Computed values

1. AlN [Fm-3m]: GGA-PBEsol direction-averaged hole mass mh (harmonic mean) 0.578 mₑ
2. Ba₂UCrO₆ [Fm3̄m]: HSE (remark: doubtful: it includes the strain energy of another functional's geometry) formation energy -3.19 eV atom⁻¹
3. Ti₃MoAl₂ [P4/mmm]: PET-OMat-S (machine-learned potential) (remark: without LO-TO splitting) highest optical phonon frequency at Γ 313 cm^-1
4. GeAs₄STe₆ [P3̄m1], (0001) plane strained biaxially by +1%: HSE theoretical direct band gap 0.589 eV